Q: What does MACE-MPA-0 (machine-learned potential) give for Mg₂CdNd (space group Fm3̄m, #225)?
A: The ΔE_mix vs. Fm3̄m Mg₃Nd and Fm3̄m Cd₃Nd is 8.010 meV atom⁻¹, the Poisson's ratio (Hill) is 0.224, the longitudinal sound velocity vl (polycrystalline) is 3.866 km/s, the transverse wave speed cT in a polycrystalline solid is 2.305 km/s and the elastic Debye temperature θD is 263.8 K.